## cubic AsCo2Mn [Fm-3m]
DFT (r2SCAN) results
mass density: 8.72 g cm⁻³
energy relative to competing phases: 60 meV/atom
energy of cohesion: 4.08 eV atom⁻¹
N(EF): 0.28 per eV per atom

## tetragonal BeCo2F4O [I41/amd]
r²SCAN+U results
mass density: 3.97 g cm⁻³
energy relative to competing phases: 101 meV/atom

## triclinic BeC2Li2O6 [P1]
DFT (r2SCAN) results
mass density: 2.32 g cm⁻³
energy of cohesion: 5.55 eV atom⁻¹

## monoclinic F5NaNi [C2/c]
r²SCAN+U results
mass density: 3.36 g cm⁻³
energy relative to competing phases: 57 meV/atom

## HfBe [Cmcm]
DFT-PBE results
mass density: 9.97 g cm⁻³
energy relative to competing phases: 58 meV/atom
energy of cohesion: 5.15 eV atom⁻¹
N(EF): 1.24 per eV per atom

## triclinic AcCl3I [P-1]
r²SCAN+rVV10 results
mass density: 4.76 g cm⁻³
energy relative to competing phases: 50 meV/atom
energy of cohesion: 4.16 eV atom⁻¹

## B2 CsI
DFT-PBEsol results
mass density: 4.71 g cm⁻³
experimental value: density = 4.52 g/cm³ (single crystal, 293 K)

## tetragonal AlGaTe4Zn [I-4]
DFT (r2SCAN) results
mass density: 5.15 g cm⁻³
energy relative to competing phases: 1 meV/atom
energy of cohesion: 2.95 eV atom⁻¹

## MnP-type FeS
DFT (r2SCAN) results
mass density: 4.97 g cm⁻³
energy relative to competing phases: 69 meV/atom
energy of cohesion: 4.29 eV atom⁻¹
N(EF): 0.17 per eV per atom
experimental value: FeS (phase not stated): density = 4.84 g/cm³ (293 K), cohesive energy = 792 kJ/mol (heats of formation)

## tetragonal Au2Na2Rb [I4/mmm]
DFT (r2SCAN) results
mass density: 5.96 g cm⁻³
energy of cohesion: 2.24 eV atom⁻¹
N(EF): 0.31 per eV per atom

## orthorhombic Cs2O2SeSn [Cmcm]
r²SCAN+rVV10 results
mass density: 5.40 g cm⁻³
energy relative to competing phases: -27 meV/atom
energy of cohesion: 3.90 eV atom⁻¹

## Ti2Fe3Si [P63/mmc]
DFT (r2SCAN) results
mass density: 6.25 g cm⁻³
energy relative to competing phases: -46 meV/atom
energy of cohesion: 5.16 eV atom⁻¹
N(EF): 0.36 per eV per atom

## monoclinic AgNO3 [P21/m]
DFT (r2SCAN) results
mass density: 4.38 g cm⁻³
energy relative to competing phases: 12 meV/atom
energy of cohesion: 3.52 eV atom⁻¹
experimental value: AgNO3 (Pbca): density = 4.35 g/cm³ (298 K)

## orthorhombic Pt2V [Cmcm]
DFT (r2SCAN) results
mass density: 16.81 g cm⁻³
energy relative to competing phases: 15 meV/atom
N(EF): 0.55 per eV per atom

## tetragonal F4IRb [I4/mcm]
DFT (r2SCAN) results
mass density: 3.79 g cm⁻³
energy relative to competing phases: -1 meV/atom
energy of cohesion: 2.96 eV atom⁻¹

## rhombohedral C6Hf2Ti7 [R-3]
DFT (r2SCAN) results
mass density: 6.62 g cm⁻³
energy relative to competing phases: 75 meV/atom
energy of cohesion: 6.91 eV atom⁻¹
N(EF): 0.62 per eV per atom

## rhombohedral Pa [R-3m]
optB86b-vdW results
mass density: 15.58 g cm⁻³
N(EF): 2.11 per eV per atom
experimental value: Pa (α, I4/mmm): density = 15.34 g/cm³

## tetragonal AgO4Re [I41/amd]
DFT (r2SCAN) results
mass density: 6.25 g cm⁻³
energy relative to competing phases: 44 meV/atom
energy of cohesion: 4.95 eV atom⁻¹
experimental value: AgO4Re (I41/a): density = 7.05 g/cm³ (298 K)

## monoclinic Ag2GeS3 [Cc]
DFT (r2SCAN) results
mass density: 4.79 g cm⁻³
energy relative to competing phases: 7 meV/atom
energy of cohesion: 3.37 eV atom⁻¹
experimental value: Ag2GeS3 (orthorhombic, Cmc21): density = 4.82 g/cm³ (experimental)

## NaBa2IO6 [P21]
DFT-PBE results
mass density: 5.16 g cm⁻³
energy of cohesion: 4.16 eV atom⁻¹

## hexagonal CV [P63/mmc]
DFT (r2SCAN) results
mass density: 5.79 g cm⁻³
energy of cohesion: 6.68 eV atom⁻¹
N(EF): 0.29 per eV per atom
experimental value: CV (Fm-3m): density = 5700 kg/m³, cohesive energy = 338 kcal/mol

## orthorhombic Br4CdCsTl [Ama2]
DFT-PBE results
mass density: 4.12 g cm⁻³
energy relative to competing phases: 1 meV/atom
energy of cohesion: 2.45 eV atom⁻¹

## tetragonal FeO4V [I41md]
r²SCAN+U results
mass density: 4.69 g cm⁻³
experimental value: FeO4V (P-1): density = 3.68 g/cm³

## FeCoNi2Al4 [P4/mmm]
DFT (r2SCAN) results
mass density: 5.99 g cm⁻³
energy relative to competing phases: 10 meV/atom
energy of cohesion: 4.67 eV atom⁻¹
N(EF): 0.27 per eV per atom

## NaCo5CrS7 [P3m1]
DFT (r2SCAN) results
mass density: 3.93 g cm⁻³
energy relative to competing phases: 25 meV/atom
energy of cohesion: 4.19 eV atom⁻¹

## PbSnF6 [R-3]
DFT (r2SCAN) results
mass density: 6.78 g cm⁻³
energy relative to competing phases: -34 meV/atom
energy of cohesion: 4.10 eV atom⁻¹

## TlSrI3 [Pnma]
r²SCAN+rVV10 results
mass density: 5.25 g cm⁻³
energy relative to competing phases: 22 meV/atom
energy of cohesion: 3.18 eV atom⁻¹

## orthorhombic AuHfSe3Tl [Cmcm]
DFT (r2SCAN) results
mass density: 8.65 g cm⁻³
energy relative to competing phases: 91 meV/atom
energy of cohesion: 4.10 eV atom⁻¹

## monoclinic Na2O7Ti3 [P21/m]
r²SCAN+rVV10 results
mass density: 3.50 g cm⁻³
energy relative to competing phases: 15 meV/atom
energy of cohesion: 6.14 eV atom⁻¹
experimental value: density = 3.425 g/cm³ (298 K)

## CsVOF3 [Pbam]
r²SCAN+U results
mass density: 4.13 g cm⁻³
energy relative to competing phases: -4 meV/atom

## monoclinic CrP4 [C2/c]
r²SCAN+rVV10 results
mass density: 3.80 g cm⁻³
energy of cohesion: 3.92 eV atom⁻¹

## monoclinic CoO4Sr2 [C2/m]
r²SCAN+U results
mass density: 4.75 g cm⁻³